With MACE-MPA-0 (machine-learned potential), we obtain for rhombohedral BiGa2FeO6 [R3] (remark: not the ground state) an elastic tensor component C44 of 47.31 GPa, a Poisson's ratio (Hill) of 0.336, a polycrystalline longitudinal elastic wave velocity v_l of 5.442 km/s, a S-wave velocity of the polycrystalline material of 2.707 km/s and a θ_D from elastic constants of 399.7 K.
Calculations on chalcopyrite silver selenogallate (under +2.25% shear between [001] and [110]) with GGA-PBEsol yield a 50th-percentile optical transition energy of 3.755 eV, an energy difference ΔE with respect to the unstrained lattice of 0.898 meV per atom and a shear stress τ of 0.517 GPa.
With r²SCAN, we obtain for cubic Zn2SiSe4 [Fd-3m] a formation enthalpy of -0.44 eV/atom.
With GGA-PBEsol, we obtain for tetragonal Hf2WPt [P4/mmm] a mean density of states in a window of roughly ±0.2 eV centred on E_F of 0.669 states/eV per atom, an avg. Fermi velocity v_F of 4.571 10⁵ m/s, a G_VRH of 72.55 GPa, an isotropic Young's modulus in the Voigt–Reuss–Hill (VRH) scheme of 193.7 GPa, an elastic tensor component C11 of 276.7 GPa and an elastic tensor component C12 of 176.3 GPa.
Calculations on monoclinic Mo2Ni7 [C2/m] with r²SCAN yield a reflectivity at 589 nm of 69.10 %, an index of refraction n for 589 nm light of 3.356, an index of refraction n for 193 nm light of 0.895 and an extinction coefficient at 193 nm of 1.984.
Calculations on cubic Li2MoS4 [Fd-3m] with PET-OMAD-S (machine-learned potential) (remark: without LO-TO splitting) yield an ω_max(Γ) of 465 1/cm.
With PET-OMat-S (machine-learned potential), we obtain for Pt4GeTe5 [R-3m] (-2.4% biaxial strain in the (11-20) plane) a volume of 22.0 Å³/atom.
With r²SCAN, we obtain for R-phase bismuth iron oxide (under +4.5% shear between [1-100] and [0001]) a largest local magnetic moment (spin contribution) of 3.953 Bohr magnetons, an energy difference ΔE with respect to the unstrained lattice of 2.807 meV per atom and a shear stress τ of 1.541 GPa. Experimentally, unstrained BiFeO3 (R3c) has an ordered moment of 3.8 μB (for Fe, approximate).